When LaPdGa6 in P4/mmm is calculated with PBEsol+U+SOC (remark: doubtful), the near-Fermi-level density of states (DOS, window half-width ≈ 0.2 eV) is 0.297 states/eV per atom.
When SnAlAgSc in Pmmm is calculated with DFT-r2SCAN, the near-Fermi-level density of states (DOS, window half-width ≈ 0.2 eV) is 0.310 states/eV per atom, the mean magnitude of the group velocity on the Fermi surface is 7.943 10⁵ m/s, the free-carrier plasma energy averaged over all directions is 5.431 eV and the ρ × λ (directional average) is 14.60 10⁻¹⁶ Ω m².
When InPdHf₂ in P4/mmm (cell parameters taken from Hf₂CuIn) is calculated with WC, the near-Fermi-level density of states (DOS, window half-width ≈ 0.2 eV) is 0.754 states/eV per atom and the mean magnitude of the group velocity on the Fermi surface is 3.951 10⁵ m/s.
We ran WC on ZnRu₂Y₂ in Immm and found that its near-Fermi-level density of states (DOS, window half-width ≈ 0.2 eV) is 0.834 states/eV per atom.
We ran HSEsol on beta-nickel monoaluminide (applied [001]–[110] shear of +6.75%) and found that its near-Fermi-level density of states (DOS, window half-width ≈ 0.2 eV) is 0.293 states/eV per atom, its mean magnitude of the group velocity on the Fermi surface is 9.880 10⁵ m/s, its total energy per atom referenced to zero strain is 21.00 meV per atom and its shear stress component is 8.644 GPa.
When In₂Zn₃Te₂ in R3̄m is calculated with AM05, the near-Fermi-level density of states (DOS, window half-width ≈ 0.2 eV) is 0.492 states/eV per atom.
When AlGa₄N₃As₂ in Imm2 is calculated with DFT-r2SCAN, the near-Fermi-level density of states (DOS, window half-width ≈ 0.2 eV) is 0.045 states/eV per atom.
When Ir₂PdSi₂ in P3̄m1 is calculated with r2SCAN+rVV10, the near-Fermi-level density of states (DOS, window half-width ≈ 0.2 eV) is 0.528 states/eV per atom.
We ran DFT-r2SCAN on AuIr₃ in R3̄m (+2% equibiaxial strain in (0001), other strain components zero) and found that its near-Fermi-level density of states (DOS, window half-width ≈ 0.2 eV) is 0.919 states/eV per atom, its mean magnitude of the group velocity on the Fermi surface is 5.259 10⁵ m/s, its total energy per atom referenced to zero strain is 26.23 meV per atom and its mean in-plane normal stress in the tension-positive convention is 13.11 GPa.
When PtZrY in P4/nmm is calculated with rMS-RPBEl, the near-Fermi-level density of states (DOS, window half-width ≈ 0.2 eV) is 0.925 states/eV per atom.
When W2CoNi in Pmm2 (on the lattice of W2RuNi) is calculated with DFT (LDA), the near-Fermi-level density of states (DOS, window half-width ≈ 0.2 eV) is 0.782 states/eV per atom and the mean magnitude of the group velocity on the Fermi surface is 3.536 10⁵ m/s.
We ran DFT (LDA) on Ga₅HfY₂ in I4mm and found that its near-Fermi-level density of states (DOS, window half-width ≈ 0.2 eV) is 0.491 states/eV per atom.
We ran DFT-PBEsol on ZrScN₂ in P4/mmm (ε = -1.5% along [110], all other strain components zero) and found that its near-Fermi-level density of states (DOS, window half-width ≈ 0.2 eV) is 0.214 states/eV per atom, its mean magnitude of the group velocity on the Fermi surface is 8.961 10⁵ m/s, its total energy per atom referenced to zero strain is 4.451 meV per atom and its applied uniaxial stress (σ > 0 for tension) is -8.517 GPa.
We ran HSE12 on Al₅Co₄Ru in P4/mmm and found that its near-Fermi-level density of states (DOS, window half-width ≈ 0.2 eV) is 0.149 states/eV per atom.
When Sn₂Si₃C₄Ge in P3m1 (ε = +1% along [112̄0], all other strain components zero) is calculated with LAK, the near-Fermi-level density of states (DOS, window half-width ≈ 0.2 eV) is 0.081 states/eV per atom.
We ran DFT-r2SCAN on In3NPAs in P3m1 and found that its near-Fermi-level density of states (DOS, window half-width ≈ 0.2 eV) is 0.099 states/eV per atom.
When Hf2Nb5 in R-3m is calculated with DFT-HSE06, the near-Fermi-level density of states (DOS, window half-width ≈ 0.2 eV) is 1.128 states/eV per atom.
When Zr₃N₂ in R3̄m is calculated with DFT-r2SCAN, the near-Fermi-level density of states (DOS, window half-width ≈ 0.2 eV) is 0.426 states/eV per atom.
When PdSe₂F in C222₁ is calculated with DFT (LDA), the near-Fermi-level density of states (DOS, window half-width ≈ 0.2 eV) is 0.530 states/eV per atom.
We ran r2SCAN+SOC on In3AlBi4 in R3m (on the lattice of In3AlSb4) and found that its near-Fermi-level density of states (DOS, window half-width ≈ 0.2 eV) is 0.047 states/eV per atom.
We ran DFT-r2SCAN on B19 MoIr in Pmma (-2% biaxial strain in the (001) plane) and found that its near-Fermi-level density of states (DOS, window half-width ≈ 0.2 eV) is 0.670 states/eV per atom, its mean magnitude of the group velocity on the Fermi surface is 5.722 10⁵ m/s, its total energy per atom referenced to zero strain is 27.60 meV per atom and its mean in-plane normal stress in the tension-positive convention is -15.59 GPa.
We ran DFT-HSE06 on W₃Ta₂Nb in P2/m and found that its near-Fermi-level density of states (DOS, window half-width ≈ 0.2 eV) is 0.646 states/eV per atom.
When Zn2Cu in P4/nmm (-3.6% biaxial strain in the (001) plane) is calculated with DFT-r2SCAN, the near-Fermi-level density of states (DOS, window half-width ≈ 0.2 eV) is 0.204 states/eV per atom and the mean in-plane normal stress in the tension-positive convention is -1.294 GPa.
When NbWTi₂C₄ in P4mm is calculated with DFT (LDA), the near-Fermi-level density of states (DOS, window half-width ≈ 0.2 eV) is 0.353 states/eV per atom.